Simulation summary

Sc2HfRu3 [P4/mmm], (101) surface, 9.1 Å film / DFT (PBEsol) / E_surf 2.6 J/m2